Calculated properties

We ran HSE06 on As substituting for S in Ag2CdSnS2Se2 (Fmm2) (1 in 8) (remark: doubtful: it includes the strain energy of another functional's geometry) and found that its substitution energy is 1.70 eV. We ran r2SCAN on Mg substituting for Ca in SrCa2As2 (P-3m1) (1 in 12) and found that its substitution energy is 0.82 eV. We ran LDA on a substitutional S impurity at the P site (4-fold site) in Ca2AgZn2P3 (P63/mmc, hexagonal) (1 in 18) (remark: doubtful: it includes the strain energy of another functional's geometry) and found that its substitution energy is -0.35 eV. When Zr substituting for Ti in MgTiCu4 (F-43m) (1 in 4) is calculated with r2SCAN, the substitution energy is -0.53 eV. When a substitutional Ag impurity at the Sn site in fluorite-type PtSn2 (1 in 16) is calculated with PET-OMat-S (machine-learned potential), the substitution energy is 0.14 eV. We ran r2SCAN+rVV10 on a substitutional Sn impurity at the Ni site in Ti2Ni (Fd-3m, cubic) (1 in 8) and found that its substitution energy is 0.32 eV. When a substitutional Al impurity at the Ga site in LaPdGa (P31m, trigonal) (1 in 9) is calculated with PBEsol, the substitution energy is 0.10 eV. We ran optB88-vdW on a substitutional Te impurity at the S site in ordered PbS0.25Se0.75 (P-1, triclinic) (1 in 4) and found that its substitution energy is 0.66 eV.